First-principles data

According to LAK on r2SCAN geometries, an O atom (bonded to 2 In, 1 Ga and 1 Zn; to 2 In and 1 Ga without the defect; 3.43 Å from the defect) at an O vacancy holding two H (charge +2; as one H on metal and a hydroxyl; the missing O was bonded to 2 Ga and 1 Zn; nearest metals Ga at 1.7 Å, Ga at 1.9 Å, In at 4.0 Å, Ga at 4.0 Å and Zn at 4.2 Å) in InGaZnO4 in a low-density amorphous state at 5.24 g/cm³ (remark: such values missed their lab check; a learned potential made the glass) has a quadrupole coupling C_Q of ¹⁷O of -2.43 MHz.
According to LAK on r2SCAN geometries, an O atom (bonded to 2 In, 1 Ga and 1 Zn; 2.82 Å from the defect) at an O vacancy holding two H (charge 0; as two H on metals; the missing O was bonded to 1 In and 3 Zn; nearest metals Zn at 1.9 Å, Zn at 1.9 Å, In at 2.1 Å, Zn at 2.2 Å and In at 3.6 Å) in amorphous 5:1:6 indium-gallium-zinc oxide (remark: such values missed their lab check; a learned potential made the glass; the sign means little, as η is near 1) has a quadrupole coupling C_Q of ¹⁷O of -1.81 MHz.